DFT results

Crystal, Space group, Case, Theory, Remark, Result
zinc-blende GaAs, F-43m, "Te on As's site next to a vacancy of Ga, charge -1, spin 1/2, about Cs symmetry, nucleus: As with 4 Ga at 2.45 to 2.48 Å, 4.06 Å from the atom with the most spin, mean of 2 alike", DD-PBE0 on HSE06 geometries, sensitive to the k-mesh, quadrupole coupling eQVzz/h of ⁷⁵As 10.9 MHz; net spin on the atom (in its Voronoi cell) 0.045 electrons
C, Fd-3m, "Ge on C's site next to Mg on C's site, net spin 1 μB at charge -1 and 0 μB at charge -2", HISS, "it has rearranged away from the named sites; the pair isn't bound at some charges; such barriers missed their lab check, and real ones can be far lower", classical capture barrier from the configuration-coordinate curves (electron capture at charge -1) 0.01 eV; Marcus capture barrier (electron capture at charge -1) 0.03 eV